Calculated properties

C_3≡C• near the diamond(111) interface with SiO₂, 0.9 Å into the diamond from interface 2, Fermi level at the VBM of diamond, against H2 molecules; r2SCAN meta-GGA (remark: one site in one model; not checked against measurements); defect formation energy from the H-passivated site, charge state +1: 2.51 eV; defect formation energy from the H-passivated site, charge state 0: 2.12 eV; defect formation energy from the H-passivated site, charge state -1: 4.78 eV
amorphous SiO₂ with a surface concentration of 1.4 free –OH sites/nm², etch step (*O)2Si(OH)2 + H2O(g) → (*O)Si(OH)3 + *OH (H2O breaking the Si-O back bond; once the site has reacted with 1 H2O), at the Si that starts bonded to O at 1.61, O at 1.63, O at 1.63 and O at 1.64 Å, whose 1.61 Å bond breaks, 1.45 nm² cell; HSE06-D3(BJ)//r²SCAN+rVV10 with a ωB97M-V cluster correction (remark: not checked against measurements; one patch of a glass that a learned potential made; one site of one small amorphous model; the surface is metastable, as it has a lower form); adsorption energy E_ads before reaction (negative = exothermic): -0.69 eV; energy of reaction (infinitely separated reactants to product): -0.39 eV
In-Ga-Zn oxide (amorphous, 1:3:6 metal atomic ratio), O atom (bonded to 1 Ga and 2 Zn; 3.72 Å from the defect) at interstitial H (charge +1; as a hydroxyl; nearest metals Ga at 2.4 Å, Ga at 2.5 Å, Zn at 2.6 Å, Zn at 2.7 Å and Ga at 2.9 Å); HSE06 on r²SCAN geometries (remark: such values missed their lab check; a learned potential made the glass; the sign means little, as η is near 1); ¹⁷O quadrupolar coupling constant C_Q: -5.17 MHz
the reaction IrCl(CO)3* + Zn* → Ir(CO)3* + ZnCl* on Ir(111) precovered with 15.5 Zn per nm², 1.03 nm² cell; harmonic transition-state theory on RPBE//rev-vdW-DF2 (remark: it may split as it lands; the barrier may be too low, as DFT didn't follow the whole path; DFT didn't follow the whole path; may be too fast, as any rise to the separated fragments isn't counted); 200 °C forward rate constant per site at unit coverages, log10(k/s⁻¹): 13.0; 300 °C forward rate constant per site at unit coverages, log10(k/s⁻¹): 13.1; 400 °C forward rate constant per site at unit coverages, log10(k/s⁻¹): 13.1
substrate-free ultrathin film of anatase-type TiO₂ (parent space group I41/amd, (101) orientation, 6 cation layers), 2×1 cell, bare, doped with 2 Ga for Ti and 1 O vacancy per 39 Å² cell, dopants in the outermost cation layer; one-shot HSE06 on r²SCAN+rVV10 orbitals and geometries (remark: not checked against measurements; the k-mesh can miss a band edge); ionization energy of the surface near the dopants: 7.94 eV; ionization energy at the surface far from the dopants: 8.40 eV
RuSi in Pm-3m, Ir migration by the vacancy mechanism, on Ru's site, paired with a vacancy of Ru; PBEsol on r²SCAN geometries (remark: not checked against measurements); vacancy–solute binding energy, positive for attraction: 0.22 eV
SiH₃SiH₂SiH₂ on the Si-terminated (101̄2) surface of TaSi₂ precovered with 6.5 I/nm², 1.53 nm² cell; optB88-vdW//rev-vdW-DF2 (remark: the same calculation in rev-vdW-DF2 missed its lab check on clean surfaces; an adsorbed state may be short-lived; the search may have missed a lower arrangement of the layer); ΔE_f [SiH₄(g)/H₂(g) reference]: 0.71 eV; change in adsorption energy relative to the clean surface (positive = weaker binding): 2.05 eV
TiSi in Pnma, aluminum diffusion via vacancies, on Si's site, paired with a vacancy of Si, axes b < c < a; r2SCAN meta-GGA; QTAIM (Bader) net atomic charge of Al at the saddle point: -0.02 e; magnetic moment of Al at the transition state: 0.02 μ_B; saddle-point relaxation volume: 6.4 Å³; shortest Al–Ti separation in the transition-state geometry: 2.37 Å; shortest Al–Si separation in the transition-state geometry: 2.81 Å
HCN* → CN* + H* on Al-precovered Al/Ir-terminated IrAl(110) (15.6 Al/nm²), 1.02 nm² cell; harmonic transition-state theory on rev-vdW-DF2 (remark: this method missed its lab check on clean surfaces' barriers; the surface itself rearranges); base-10 logarithm of the per-site reverse rate constant in s⁻¹ at 300 °C and unit coverages: 3.3
underdense amorphous InGaZnO₄ of density 4.75 g/cm³, Ga atom (neighbours O at 1.81, 1.84, 1.90 and 1.91 Å; nearest metal Ga at 2.80 Å; 4.74 Å from the defect) at an O vacancy with one H 4.1 Å away (charge 0; as H on metal; the missing O was bonded to 1 In and 2 Ga; the metals nearest to the vacant site are In at 1.7 Å, Ga at 2.3 Å, Zn at 2.3 Å, Zn at 3.8 Å and Ga at 3.8 Å); r2SCAN meta-GGA (remark: not checked against measurements; a learned potential made the glass; this method's Ga and In couplings were 30 to 70% too small in two measured radicals; the isotropic part lacks core polarization; this form is never the stable one in HSE06); Fermi contact term of the ⁶⁹Ga nucleus: 93.0 MHz; principal ⁶⁹Ga hyperfine coupling constant of smallest magnitude: 88.0 MHz; principal ⁶⁹Ga hyperfine coupling constant of intermediate magnitude: 89.0 MHz; largest-magnitude principal value of the ⁶⁹Ga hyperfine tensor: 100 MHz
4H-polytype SiC(0001) with every topmost Si atom bearing one OH, ordered monolayer of the aminosilane C16H34F3NSi (O-H* + R-SiMe2(NMe2) → O-SiMe2R* + HNMe2, R = 12,12,12-trifluorododecyl), 3.05 molecules per nm², 1 per cell; r²SCAN+rVV10 on rev-vdW-DF2 geometries (remark: not checked against measurements; on the hexagonally stacked one of this polytype's two terraces; the reference surface relaxed to a lower form); grafting energy per molecule from the vapour onto the ungrafted surface (favourable when negative): -0.99 eV
monoclinic HfO2 in P21/c, Ca on Hf's site next to interstitial F, net spin 1 μB at charge -2 and 0 μB at charge -3, in a metastable form at charge -2; HISS (remark: one charge is never the lowest (negative U); the host also self-traps holes; such values missed their lab check); luminescence band width at 0 K for capture of a hole by the defect with charge -3: 0.56 eV
atomic H adsorbed on Al/Sc-terminated Al3Sc(111) precovered with 2.5 Me-amd per nm², 2.03 nm² cell, Me-amd: N,N'-dimethylacetamidinate; RPBE//rev-vdW-DF2 (remark: the same calculation in rev-vdW-DF2 missed its lab check on clean surfaces; the clean surface's cell may differ in width); change in adsorption energy relative to the clean surface (positive = weaker binding): 0.07 eV
clean (111) surface of rhodium, C atom (bonded to 3 C, and to Rh of the surface) of intact adsorbed Pt(MeCp)Me3, coverage 1.01 per nm²; RPBE ΔSCF on r²SCAN+rVV10 geometries (remark: its lab check passed, but had no case like this; partly dissociated, with a bond stretched by over 18%); C 1s BE (vs. E_F, one-point calibration to experiment): 283.66 eV
diamond cubic Si in Fd3̄m, complex formed by interstitial vanadium and gold on a lattice site, charge 0, spin 1, about C3v symmetry; HSE06 hybrid DFT; total net spin on gold atoms: -0.14 electrons; total net spin on silicon atoms: -0.20 electrons; total net spin on vanadium atoms: 2.33 electrons
antipolar o-ZrO₂ (001) film (Pbca, freestanding, 6 cation layers thick), indexed on a 10.1 × 5.3 × 5.1 Å cell, bare, doped with 1 Ti for Zr per 53 Å² cell, dopants in the outermost cation layer; PBEsol on r²SCAN+rVV10 geometries (remark: the same calculation in r2SCAN+rVV10 missed its lab check); segregation energy ΔE_seg with respect to the slab's middle layers (negative values favour segregation): -0.882 eV per Ti
α-quartz GeO₂ in P3₁21, S_O center, in its lowest form at each charge; HSE06 hybrid DFT (remark: not checked against measurements); defect relaxation volume for q = 0: 17.4 Å³; slope of the defect formation energy versus biaxial strain in the (001) plane (tensile positive) for charge state 0: -58 meV/%; lowest slope of formation energy vs. tensile strain among defect orientations, uniaxial stress along [100], charge 0: -48 meV/%; maximum ∂E_form/∂ε over orientations, uniaxial tension along [100] with lateral relaxation, charge state 0: -8 meV/%
amorphous In-Ga-Zn oxide (In:Ga:Zn = 4:2:3), Ga atom (bonded to 4 O; 2.50 Å from the defect) at an O vacancy with one H 2.7 Å away (charge -1; as H on metal; the missing O was bonded to 1 In, 1 Ga and 1 Zn; the metals nearest to the vacant site are Zn at 1.8 Å, In at 1.8 Å, In at 2.8 Å, In at 2.9 Å and Ga at 3.1 Å); HSE06 on r²SCAN geometries (remark: such values missed their lab check; a learned potential made the glass; metals trap two of the electrons, and in HSE06 such forms are almost never as stable as charge +1; the sign means little, as η is near 1); ⁷¹Ga quadrupole coupling C_Q (eQV_zz/h): 15.2 MHz
ZrO₂(1̄11) (monoclinic, clean surface), surface Zr atom (bonded to 6 O, and to N of the adsorbate; 0.9 Å below the adsorbate-free surface's top heavy atom; one of 2 alike) beside intact adsorbed Sn(NMe2)4, coverage 0.75 per nm²; r²SCAN on r²SCAN+rVV10 geometries (remark: less sure, as electrons probably drifted into a level that the hole pulls down); Q_Bader of Zr (final state, incl. core-hole charge): 2.63 e
rearranged form of amorphous Al2O3 with OH, recoil ejection of OH from the surface, kick along the outward normal to the group OH as a whole, which has 1 O-Al bond to the surface and whose O lies 0.41 Å below the highest atom, 1.11 nm² cell at 0 K; RPBE on r²SCAN geometries (remark: not checked against measurements; a learned potential made the glass); unrelaxed removal energy of neutral OH (all atoms fixed): 5.76 eV
Ga substituting for Al near the a-Al₂O₃/a-InGaZn₄O₇ interface, 1.0 Å into the amorphous Al2O3 from interface 2, at a site bonded to 5 O, Fermi level at the VBM of amorphous InGaZn4O7, against α-Ga and fcc Al; HISS (remark: one site in one model; a hybrid's energy for a metal is a doubtful reference; not checked against measurements); defect formation energy E_f for q = 0: 3.11 eV
an O vacancy holding one H in amorphous Sn-Zn oxide (Sn:Zn = 1:1), mean over sites; HSE06 (relaxed in HSE06) (remark: a learned potential made the glass; not checked against measurements); reaction energy per H for filling the vacancy from H₂ gas (negative = favorable), charge state 0 when empty and +1 when filled, Fermi level at the CBM: -0.05 eV; reaction energy per H for filling the vacancy from H₂ gas (negative = favorable), charge state +2 when empty and +1 when filled, Fermi level at the CBM: -0.48 eV
glassy La₂Si₂O₇, one H2O molecule, at one cell's bottleneck, in a ring of 2 La, 3 Si and 5 O atoms, centred 1.6 Å from the nearest atom of the undisturbed glass, closest contact H to O 1.39 Å; rev-vdW-DF2 on r²SCAN+rVV10 geometries (remark: not checked against measurements; a learned potential made the glass; bonds of the glass change; for the intact gas, which may also react with the glass; a lower path may be missing); permeation activation energy E_P (maximum along the most favorable pathway through the glass, measured from the free gas): 1.14 eV; overall diffusion barrier along the optimal minimum-energy path (MEP) through the glass, referenced to the lowest-energy site: 2.02 eV
parallel bilayer of H-WTe2 on ZrS2 in AbC AbA stacking, sites lettered from the bottom, anions in capitals, strained to a common lattice; rev-vdW-DF2 (remark: not checked against measurements; rough, as the gap is nearly or fully closed; sensitive to the choice of valence shells); interlayer distance between facing atomic planes: 3.096 Å
the gas-phase dissociation Mo(CO)5(SMe2) → Mo(CO)5 + Me2S; r²SCAN-D4//ωB97X-D3(BJ) (remark: not checked against measurements); bond strength (BDE, 0 K): 1.38 eV
elimination of one CH₃CH(CH₂)CH₃ ligand from surface-bound Al(CH₃CH(CH₂)CH₃)2(ethylcyclopentadienyl), leaving Al(CH₃CH(CH₂)CH₃)(ethylcyclopentadienyl)* and CH₃CH(CH₂)CH₃* on the Al-terminated (100) face of RuAl; r²SCAN+rVV10//rev-vdW-DF2 (remark: the same calculation in rev-vdW-DF2 missed its lab check; an adsorbate's ring lies on the surface, and has nearly left its metal); activation energy from the adsorbed reactant: 0.41 eV
a-GaZnO (Ga:Zn = 1:2), Zn atom (bonded to 4 O; 2.06 Å from the defect) at an O vacancy (charge +2; the missing O was bonded to 1 Ga and 2 Zn; nearest metals Zn at 2.1 Å, Zn at 2.1 Å, Ga at 2.5 Å, Zn at 2.9 Å and Zn at 3.3 Å); LAK on r²SCAN geometries (remark: such values missed their lab check; a learned potential made the glass; includes a lasting rearrangement of the glass); zinc-67 quadrupolar coupling C_Q: 16.5 MHz
gaseous cyclo[CH2CH2CHCHCHCHCHCH]; PBE0-D3(BJ); d_min(C-H): 1.080 Å; longest carbon-hydrogen bond length: 1.09 Å; shortest C-C interatomic distance: 1.340 Å; longest C–C bond distance: 1.58 Å
cubic Y₂O₃, Cu_Y center, charge -1, spin 1/2, on the Y site with 6 O at a mean 2.28 Å, about C1 symmetry, nucleus: Y with 6 O at 2.24 to 2.37 Å, 3.33 Å from the atom with the most spin; HSE06 hybrid DFT (remark: hardly checked against measurements for such a metal; the isotropic part lacks core polarization); isotropic hyperfine constant a of yttrium-89: 1.08 MHz; ⁸⁹Y dipolar hyperfine coupling constant T (A∥ = A_iso + 2T): -0.17 MHz
Ga-doped wurtzite CdS (P6₃mc) with 6.25% of the Cd sites replaced by Ga (1.2×10²¹ cm⁻³), periodic array of neutral dopants, at the undoped r2SCAN+rVV10 lattice, no spin-orbit coupling; HSE06 on r²SCAN geometries (remark: not checked against measurements); Fermi level position above the CBM (pristine host, same electron density, compensating jellium): 1.424 eV
arsenic vacancy (V_As) close to the interface of gallium-terminated GaAs(001) with Al₂O₃, 7.6 Å into the GaAs from interface 1, the upper cation-terminated (001) face of GaAs against Al2O3, at a site bonded to 4 Ga; HSE06 hybrid DFT (remark: one site in one model; this method missed its lab check); one third of the trace of the 69Ga hyperfine tensor A, atom with the most spin, charge state 0: 1890.6 MHz
Al dangling bond (backed by three N) with added OH near the interface of Si3N4 on the polar faces of Al0.25Ga0.75N, 0.7 Å into the Al0.25Ga0.75N from interface 1, the metal face, (0001), of Al0.25Ga0.75N against Si3N4; r2SCAN meta-GGA (remark: one site in one model; the site was built around H, so may be tight; a lower structure may be missing; its depth differs with its charge; not checked against measurements); reaction energy for passivation exchanging atoms with gas-phase O₂ and H₂, Fermi level at mid-gap of Al₀.₂₅Ga₀.₇₅N, exothermic negative: -4.01 eV; defect passivation reaction energy from H₂O evolving 1/2 H₂, exothermic negative, E_F at midgap of Al₀.₂₅Ga₀.₇₅N: -1.53 eV